La12TiV13O42 (P1) by r2SCAN (remark: the magnetic order is undecided) → net magnetic moment 0.01 μB/atom
Ag4CdSn (No. 216) by r2SCAN → net magnetic moment 0.00 μB/atom